First-principles data

compound & space group & case & functional & remark & result \\
\hline
trigonal Sc₃MnAl₃Si₂ & P31m, no. 157 & - & DFT (LDA) & not the ground state & density of states within about 0.4 eV of the Fermi level 0.571 states/eV per atom; spin polarisation near the Fermi level -44.63 %; largest spin moment on one atom 1.437 μB \\
tetragonal Ta₃B₂(101) surface & P4/mbm, no. 127 & t_film = 5.8 Å & DFT-HSE06 & - & calculated band gap 0.00 eV \\
tetragonal SrCaCr₂O₈ & I4̄m2, no. 119 & - & r²SCAN+rVV10 & - & calculated smallest direct gap 2.654 eV \\
tetragonal RbLaSiC₄N₈ & I4̄, no. 82 & neutral native rubidium interstitial (Rbᵢ), 30-atom supercell, referenced to the pure elements & DFT-r2SCAN & - & formation energy 1.14 eV \\
triclinic KCN₆O₂ & P1̄, no. 2 & substitutional boron impurity at the carbon site (B_C), 1 in every 4 substituted & DFT-HSE06 & - & calculated widest gap near the Fermi level 2.389 eV; calculated gap between filled and empty levels 1.646 eV; net spin moment of the cell 1 μB; largest spin moment on one atom 0.185 μB \\
orthorhombic AgNiPtO₄ & Imma, no. 74 & neutral oxygen vacancy (V_O) (next to 1 Ag, 1 Ni and 2 Pt), 28-atom host supercell & BEEF-vdW & - & density of states within about 0.4 eV of the Fermi level 0.270 states/eV per atom; spin polarisation near the Fermi level 47.93 %; net spin moment of the cell 4.005 μB; largest spin moment on one atom 0.877 μB \\
C14 NbMn₂ & - & neutral niobium vacancy (V_Nb), in the niobium-rich limit, using a cell of 36 atoms & DFT-r2SCAN & - & formation energy 3.08 eV \\
Mg15Co & P-6m2 & Li substituting for Mg (site 5 of 5), 1 in 45 & DFT-r2SCAN & - & density of states within about 0.4 eV of the Fermi level 0.346 states/eV per atom; spin polarisation near the Fermi level -7.86 %; largest spin moment on one atom 1.982 μB \\
HfCoSi & Pnma & (001) surface, 10.5 Å film & DFT-HSE06 & - & work function 3.59 eV \\
HfTiMoSi6 & P2 & neutral Hf-on-Mo antisite, 36-atom cell & DFT-r2SCAN & - & density of states within about 0.4 eV of the Fermi level 0.271 states/eV per atom \\
Zr2VCoCu2 & C2/m & - & DFT-PBEsol & - & bulk modulus 161 GPa \\
monoclinic TlInF₃ & C2/m, no. 12 & - & r²SCAN+SOC & doubtful: it includes the strain energy of another functional's geometry & formation energy -2.25 eV/atom \\
orthorhombic In₂Sn₅(100) surface & Immm, no. 71 & t_film = 5.0 Å & DFT-PBEsol & - & calculated band gap 0.00 eV \\
orthorhombic ScGaAl(100) surface & Pnma, no. 62 & t_film = 9.9 Å & DFT (LDA) & - & density of states within about 0.2 eV of the Fermi level 0.782 states/eV per atom \\
tetragonal Ca₂MgZn₄Ge₃ & P4̄m2, no. 115 & neutral calcium vacancy (V_Ca), 30-atom host supercell & r²SCAN+D3(BJ) & - & density of states within about 0.4 eV of the Fermi level 0.241 states/eV per atom \\
hexagonal ZrAuIn & P6₃/mmc, no. 194 & - & DFT-PBEsol & - & volume 20.0 Å³/atom \\
YScCS & P63mc & - & r²SCAN+SOC & - & calculated band gap 0.19 eV \\
tetragonal RhPdAs(100) surface & P4/nmm, no. 129 & t_film = 9.6 Å & r²SCAN+D3(BJ)-ATM & - & work function 4.77 eV \\
tetragonal FeCo₃Pt₄ & I4/mmm, no. 139 & neutral cobalt on the iron site (Co_Fe), 32-atom supercell, referenced to the pure elements & DFT-r2SCAN & - & formation energy 0.61 eV \\
AsOF & Pna21 & Si substituting for As, 1 in 8 & rVV10 & - & net spin moment of the cell 1 μB; largest spin moment on one atom 0.146 μB \\
Na6AsPS8 & Pm & - & DFT (LDA) & - & calculated band gap 2.14 eV \\
tetragonal IrCoAl₂(110) surface & P4/mmm, no. 123 & t_film = 8.3 Å & SevenNet-0 (machine-learned potential) & - & surface energy 2.02 J/m2 \\
tetragonal Ba₂In₅Al₂Ga & P4̄m2, no. 115 & - & r²SCAN+D3(BJ) & - & calculated band gap 0.00 eV \\
La2NiAgZn & P21/m & (010) surface, 4.5 Å film & HISS+SOC & - & calculated band gap 0.00 eV \\